Li13Pb3 (space group R-3m, no. 166) / r2SCAN / spin polarization P of the electric current (P < 0 for minority spin) 0.0 % / smallest principal plasma frequency 2.61 eV / free-carrier plasma frequency along the direction where it is highest 3.42 eV / resistivity–mean free path product 27.3 10⁻¹⁶ Ω m² / ρλ along the best axis 24.2 10⁻¹⁶ Ω m² / ρ0λ along the worst transport axis 37.0 10⁻¹⁶ Ω m²
PdTa2S6 (space group C2/m, no. 12) / r2SCAN+rVV10 / spin polarization P of the electric current (P < 0 for minority spin) 0.0 % / vF (rms) 2.56 10⁵ m/s / smallest principal plasma frequency 0.16 eV / resistivity–mean free path product 227.5 10⁻¹⁶ Ω m² / ρλ along the best axis 91.7 10⁻¹⁶ Ω m² / maximum plasma energy ħω_p 1.30 eV
Sr3Hg6Cd5Te2 (space group R-3m, no. 166) / r2SCAN+rVV10 / spin polarization P of the electric current (P < 0 for minority spin) 0.0 % / vF (rms) 8.47 10⁵ m/s / resistivity–mean free path product 24.0 10⁻¹⁶ Ω m² / ρλ along the best axis 16.2 10⁻¹⁶ Ω m² / free-carrier plasma frequency along the direction where it is highest 5.29 eV / plasma frequency anisotropy (ωp,max − ωp,min) 4.62 eV
AuTh2N2 (space group I4/mmm, no. 139) / r2SCAN / spin polarization P of the electric current (P < 0 for minority spin) 0.0 %
PtTe (space group R-3m, no. 166) / r2SCAN+rVV10 / spin polarization P of the electric current (P < 0 for minority spin) 0.0 %
FeB-type LaSi (space group Pnma, no. 62) / r2SCAN / spin polarization P of the electric current (P < 0 for minority spin) 0.0 %
Na6SnAs (space group P-6m2, no. 187) / r2SCAN / spin polarization P of the electric current (P < 0 for minority spin) 0.0 % / smallest principal plasma frequency 0.39 eV / free-carrier plasma frequency along the direction where it is highest 2.87 eV / resistivity–mean free path product 40.4 10⁻¹⁶ Ω m² / ρλ along the best axis 27.3 10⁻¹⁶ Ω m² / vF (rms) 4.19 10⁵ m/s
YIrGe (space group Pnma, no. 62) / r2SCAN / spin polarization P of the electric current (P < 0 for minority spin) 0.0 % / smallest principal plasma frequency 2.11 eV / free-carrier plasma frequency along the direction where it is highest 2.92 eV / resistivity–mean free path product 29.8 10⁻¹⁶ Ω m² / ρλ along the best axis 23.1 10⁻¹⁶ Ω m² / ρ0λ along the worst transport axis 40.4 10⁻¹⁶ Ω m²
Nb6C3P2Cl2 (space group P-3m1) / r2SCAN+rVV10 / spin polarization P of the electric current (P < 0 for minority spin) 0.0 % / vF (rms) 4.70 10⁵ m/s / smallest principal plasma frequency 0.89 eV / resistivity–mean free path product 16.3 10⁻¹⁶ Ω m² / ρλ along the best axis 11.2 10⁻¹⁶ Ω m² / ρ0λ along the worst transport axis 198.4 10⁻¹⁶ Ω m²
Li2GaGe (space group Fm-3m, no. 225) / PBE / spin polarization P of the electric current (P < 0 for minority spin) 0.0 %
Ni7P4 (space group P-43m, no. 215) / PBEsol / spin polarization P of the electric current (P < 0 for minority spin) 0.0 %
Sr4InGe3 (space group Pmm2) / r2SCAN / spin polarization P of the electric current (P < 0 for minority spin) 0.0 %
NiNb2S5 (space group Cmcm) / r2SCAN+rVV10 / spin polarization P of the electric current (P < 0 for minority spin) 0.0 % / vF (rms) 1.78 10⁵ m/s / smallest principal plasma frequency 0.14 eV / resistivity–mean free path product 157.5 10⁻¹⁶ Ω m² / ρλ along the best axis 65.5 10⁻¹⁶ Ω m² / maximum plasma energy ħω_p 1.28 eV
Sr3Tl2H2 (space group I4/mmm, no. 139) / r2SCAN+rVV10 / spin polarization P of the electric current (P < 0 for minority spin) 0.0 % / vF (rms) 8.62 10⁵ m/s / smallest principal plasma frequency 1.65 eV / resistivity–mean free path product 21.7 10⁻¹⁶ Ω m² / ρλ along the best axis 15.4 10⁻¹⁶ Ω m² / ρ0λ along the worst transport axis 118.7 10⁻¹⁶ Ω m²
Hf2In5 (space group P4/mbm, no. 127) / r2SCAN / spin polarization P of the electric current (P < 0 for minority spin) 0.0 % / smallest principal plasma frequency 2.17 eV / free-carrier plasma frequency along the direction where it is highest 4.93 eV / resistivity–mean free path product 22.0 10⁻¹⁶ Ω m² / ρλ along the best axis 10.5 10⁻¹⁶ Ω m² / ρ0λ along the worst transport axis 49.0 10⁻¹⁶ Ω m²
CsNaNi4As4 (space group P4/mmm, no. 123) / r2SCAN / spin polarization P of the electric current (P < 0 for minority spin) 0.0 % / smallest principal plasma frequency 1.22 eV / free-carrier plasma frequency along the direction where it is highest 5.14 eV / resistivity–mean free path product 14.0 10⁻¹⁶ Ω m² / ρλ along the best axis 9.6 10⁻¹⁶ Ω m² / ρ0λ along the worst transport axis 155.0 10⁻¹⁶ Ω m²
CsW4S8 (space group P-1, no. 2) / r2SCAN+rVV10 / spin polarization P of the electric current (P < 0 for minority spin) 0.0 % / vF (rms) 4.46 10⁵ m/s / smallest principal plasma frequency 0.15 eV / resistivity–mean free path product 93.1 10⁻¹⁶ Ω m² / ρλ along the best axis 32.1 10⁻¹⁶ Ω m² / maximum plasma energy ħω_p 2.65 eV
CaTl2 (space group P63/mmc, no. 194) / r2SCAN+rVV10 / spin polarization P of the electric current (P < 0 for minority spin) 0.0 % / vF (rms) 5.83 10⁵ m/s / smallest principal plasma frequency 2.43 eV / resistivity–mean free path product 39.5 10⁻¹⁶ Ω m² / ρλ along the best axis 36.3 10⁻¹⁶ Ω m² / ρ0λ along the worst transport axis 48.0 10⁻¹⁶ Ω m²
PaRuB2 (space group Pnma, no. 62) / r2SCAN / spin polarization P of the electric current (P < 0 for minority spin) -2 % / smallest principal plasma frequency 2.25 eV / free-carrier plasma frequency along the direction where it is highest 3.45 eV / resistivity–mean free path product 16.2 10⁻¹⁶ Ω m² / ρλ along the best axis 11.7 10⁻¹⁶ Ω m² / ρ0λ along the worst transport axis 21.0 10⁻¹⁶ Ω m²
KAu5 (space group P6/mmm) / r2SCAN / spin polarization P of the electric current (P < 0 for minority spin) 0.0 % / smallest principal plasma frequency 4.98 eV / free-carrier plasma frequency along the direction where it is highest 6.67 eV / resistivity–mean free path product 17.4 10⁻¹⁶ Ω m² / ρλ along the best axis 12.7 10⁻¹⁶ Ω m² / ρ0λ along the worst transport axis 21.5 10⁻¹⁶ Ω m²
CaAu2Zn3 (space group P6/mmm, no. 191) / r2SCAN / spin polarization P of the electric current (P < 0 for minority spin) 0.0 %
NaNiAs (space group P4/nmm, no. 129) / r2SCAN / spin polarization P of the electric current (P < 0 for minority spin) 0.0 % / smallest principal plasma frequency 2.28 eV / free-carrier plasma frequency along the direction where it is highest 5.24 eV / resistivity–mean free path product 11.4 10⁻¹⁶ Ω m² / ρλ along the best axis 8.6 10⁻¹⁶ Ω m² / ρ0λ along the worst transport axis 33.7 10⁻¹⁶ Ω m²
Ta2ReTe2 (space group I4/mmm, no. 139) / r2SCAN+rVV10 / spin polarization P of the electric current (P < 0 for minority spin) 0.0 % / vF (rms) 5.06 10⁵ m/s / smallest principal plasma frequency 1.17 eV / resistivity–mean free path product 15.5 10⁻¹⁶ Ω m² / ρλ along the best axis 10.8 10⁻¹⁶ Ω m² / ρ0λ along the worst transport axis 128.4 10⁻¹⁶ Ω m²
Ti2NiN (space group Cmcm, no. 63) / r2SCAN / spin polarization P of the electric current (P < 0 for minority spin) 0.0 % / smallest principal plasma frequency 3.25 eV / free-carrier plasma frequency along the direction where it is highest 3.88 eV / resistivity–mean free path product 11.0 10⁻¹⁶ Ω m² / ρλ along the best axis 10.3 10⁻¹⁶ Ω m² / ρ0λ along the worst transport axis 12.5 10⁻¹⁶ Ω m²
ZrNiGa (space group P-62m, no. 189) / r2SCAN / spin polarization P of the electric current (P < 0 for minority spin) 0.0 %
Dy2NiAs2 (space group P63/mmc, no. 194) / r2SCAN / spin polarization P of the electric current (P < 0 for minority spin) 0.0 %
Sr3Al2Ge2 (space group Immm, no. 71) / r2SCAN / spin polarization P of the electric current (P < 0 for minority spin) 0.0 % / smallest principal plasma frequency 0.72 eV / free-carrier plasma frequency along the direction where it is highest 2.95 eV / resistivity–mean free path product 44.3 10⁻¹⁶ Ω m² / ρλ along the best axis 25.3 10⁻¹⁶ Ω m² / ρ0λ along the worst transport axis 462.2 10⁻¹⁶ Ω m²
K3Pd6B2 (space group R-3m, no. 166) / r2SCAN / spin polarization P of the electric current (P < 0 for minority spin) 0.0 % / smallest principal plasma frequency 2.33 eV / free-carrier plasma frequency along the direction where it is highest 3.55 eV / resistivity–mean free path product 31.9 10⁻¹⁶ Ω m² / ρλ along the best axis 26.8 10⁻¹⁶ Ω m² / ρ0λ along the worst transport axis 51.7 10⁻¹⁶ Ω m²
TaSn2 (space group Fddd, no. 70) / r2SCAN / spin polarization P of the electric current (P < 0 for minority spin) 0.0 % / smallest principal plasma frequency 3.17 eV / free-carrier plasma frequency along the direction where it is highest 3.90 eV / resistivity–mean free path product 19.2 10⁻¹⁶ Ω m² / ρλ along the best axis 15.5 10⁻¹⁶ Ω m² / ρ0λ along the worst transport axis 24.4 10⁻¹⁶ Ω m²
ScZr3In2N2 (space group P3m1) / r2SCAN / spin polarization P of the electric current (P < 0 for minority spin) 0.0 % / smallest principal plasma frequency 1.68 eV / free-carrier plasma frequency along the direction where it is highest 3.24 eV / resistivity–mean free path product 25.8 10⁻¹⁶ Ω m² / ρλ along the best axis 20.4 10⁻¹⁶ Ω m² / ρ0λ along the worst transport axis 53.8 10⁻¹⁶ Ω m²
CsZr2Se4 (space group P21/m, no. 11) / r2SCAN+rVV10 / spin polarization P of the electric current (P < 0 for minority spin) 0.0 % / vF (rms) 4.45 10⁵ m/s / smallest principal plasma frequency 0.20 eV / resistivity–mean free path product 36.5 10⁻¹⁶ Ω m² / ρλ along the best axis 23.2 10⁻¹⁶ Ω m² / free-carrier plasma frequency along the direction where it is highest 3.11 eV
NaLi2NiGe3 (space group Cmcm, no. 63) / r2SCAN+rVV10 / spin polarization P of the electric current (P < 0 for minority spin) 0.0 % / vF (rms) 5.19 10⁵ m/s / smallest principal plasma frequency 1.33 eV / resistivity–mean free path product 30.0 10⁻¹⁶ Ω m² / ρλ along the best axis 11.8 10⁻¹⁶ Ω m² / ρ0λ along the worst transport axis 151.0 10⁻¹⁶ Ω m²